{"formula": "LaRhSi₂", "sg": "No. 63", "xc": "MACE-MPA-0 (machine-learned potential)", "remark": "without LO-TO splitting", "maximum zone-center phonon frequency (no LO-TO splitting) [1/cm]": 338}
{"formula": "MoWO₆", "sg": "No. 99", "case": "-2% biaxial strain in the (001) plane", "xc": "r²SCAN", "remark": "without LO-TO splitting", "maximum zone-center phonon frequency (no LO-TO splitting) [1/cm]": 1087}
{"formula": "Ti₃Ag₃Co₂", "sg": "No. 166", "xc": "SevenNet-l3i5 (machine-learned potential)", "remark": "without LO-TO splitting", "maximum zone-center phonon frequency (no LO-TO splitting) [1/cm]": 248}
{"formula": "Ni₃P₂", "sg": "No. 115", "xc": "HSE06", "remark": "without LO-TO splitting", "maximum zone-center phonon frequency (no LO-TO splitting) [1/cm]": 419}
{"formula": "Bi₂SbSe₄", "sg": "No. 74", "xc": "GFN1-xTB (tight binding)", "remark": "doubtful: it relaxed to a cell whose proportions differ from the given one's by over 8%; without LO-TO splitting", "maximum zone-center phonon frequency (no LO-TO splitting) [1/cm]": 194}
{"formula": "HfPt₇", "sg": "No. 225", "xc": "PET-OMAD-S (machine-learned potential)", "remark": "without LO-TO splitting", "maximum zone-center phonon frequency (no LO-TO splitting) [1/cm]": 187}
{"formula": "MgAu₂In", "sg": "No. 225", "xc": "PBEsol", "remark": "without LO-TO splitting", "maximum zone-center phonon frequency (no LO-TO splitting) [1/cm]": 208}
{"formula": "CaRhBr₆", "sg": "No. 148", "xc": "SevenNet-l3i5 (machine-learned potential)", "remark": "without LO-TO splitting", "maximum zone-center phonon frequency (no LO-TO splitting) [1/cm]": 192}
{"formula": "C₁₀H₁₂N₂O₈S₂", "sg": "No. 2", "case": "at 2 GPa", "xc": "PET-OMAD-S+D3(BJ) (machine-learned potential)", "remark": "without LO-TO splitting", "maximum zone-center phonon frequency (no LO-TO splitting) [1/cm]": 3180}
{"formula": "LaPt₂Zn₂", "sg": "No. 139", "xc": "vdW-DF2", "remark": "without LO-TO splitting", "maximum zone-center phonon frequency (no LO-TO splitting) [1/cm]": 179}
{"formula": "Zn₆SnSiNF", "sg": "No. 216", "xc": "PET-MAD-S 1.6 (machine-learned potential)", "remark": "without LO-TO splitting", "maximum zone-center phonon frequency (no LO-TO splitting) [1/cm]": 349}
{"formula": "CaAgAl4Ge2", "sg": "R-3m", "xc": "PET-OMat-S (machine-learned potential)", "remark": "without LO-TO splitting", "maximum zone-center phonon frequency (no LO-TO splitting) [1/cm]": 283}
{"formula": "Tl₂BaCd₂Se₄", "sg": "No. 12", "xc": "PET-OMat-S (machine-learned potential)", "remark": "without LO-TO splitting", "maximum zone-center phonon frequency (no LO-TO splitting) [1/cm]": 173}
{"formula": "MgHf₂Pt₄Zn", "sg": "No. 166", "xc": "PBEsol", "remark": "without LO-TO splitting", "maximum zone-center phonon frequency (no LO-TO splitting) [1/cm]": 288}
{"formula": "CrNi₃Se₂S₂", "sg": "No. 35", "xc": "SevenNet-l3i5 (machine-learned potential)", "remark": "without LO-TO splitting", "maximum zone-center phonon frequency (no LO-TO splitting) [1/cm]": 413}
{"formula": "Ba₃MoSe₆", "sg": "No. 12", "xc": "PET-MAD-S 1.6 (machine-learned potential)", "remark": "doubtful: it relaxed to a cell whose proportions differ from the given one's by over 8%; without LO-TO splitting", "maximum zone-center phonon frequency (no LO-TO splitting) [1/cm]": 233}